Computed values

When BaAl2HfO6 (R32) is calculated with HSE06@PBE, the computed bandgap is 5.05 eV.